First-principles data

| Crystal | Symmetry | Case | Functional | Remark | Result |
|---|---|---|---|---|---|
| orthorhombic MgZn2S2Te | Imm2, #44 | (100)-oriented surface, slab thickness = 4.0 Å | LDA | - | theoretical energy band gap 2.28 eV |
| monoclinic ordered GeSe0.75Te0.25 | P2_1/m, #11 | sheet, 1-layer slab | LDA | doubtful: it relaxed to a cell whose proportions differ from the given one's by over 8% | energy of cleavage 0.40 J/m2 |
| tetragonal TaNb2Mo13 | P4/mmm, #123 | - | r2SCAN+D3(BJ)-ATM | doubtful | average DOS within approximately ±0.4 eV of the Fermi level 0.447 states/eV per atom |
| tetragonal Y3CBi | P4/mbm, #127 | - | PBEsol | - | theoretical energy band gap 0.00 eV |
| monoclinic AlNbO4 | C2/m, #12 | Mn at the Nb position (MnNb), on 1 of 6 sublattice sites | r²SCAN | doubtful | theoretical max. energy gap near EF 1.350 eV |
| rhombohedral ScBiTe3 | R3m, #160 | sheet, 2L | HSE06+D3 | - | energy of cleavage 0.40 J/m2 |
| Ca6CoNiMn2O12 | R32 | - | mBEEF | not the ground state; doubtful: it includes the strain energy of another functional's geometry | mixing energy relative to Ca3CoMnO6 and Ca3NiMnO6 in the R-3c structure 0.867 meV atom⁻¹ |
| rhombohedral Ba2PtPdGa6 | R-3m, #166 | Cd at the Ga position (CdGa), on 1 of 18 sublattice sites | MACE-MPA-0 (machine-learned potential) | - | substitution energy 0.26 eV |
| Pt7Ag5 | P2/m | (100) surface, 11.9 Å film | r²SCAN | - | average DOS within approximately ±0.2 eV of the Fermi level 0.782 states/eV per atom |
| monoclinic OsTlOCl4 | C2/m, #12 | sheet, 1-layer slab | r²SCAN | doubtful | average DOS within approximately ±0.2 eV of the Fermi level 0.448 states/eV per atom |
| rhombohedral YRhH6 | R-3m, #166 | Sr at the Y position (SrY), on 1 of 8 sublattice sites | r²SCAN | - | theoretical max. energy gap near EF 1.437 eV; theoretical gap between the highest occupied and lowest unoccupied levels 0.000 eV |
| monoclinic In6GaSn2 | C2/m, #12 | (100)-oriented surface, slab thickness = 18.6 Å | LDA | doubtful | average DOS within approximately ±0.2 eV of the Fermi level 0.470 states/eV per atom |